{"compound": "tetragonal ZnRu2V", "space_group": "P4/mmm, tetragonal", "method": "DFT (LDA)", "DOS within ~0.4 eV of E_F [states/eV per atom]": 0.721}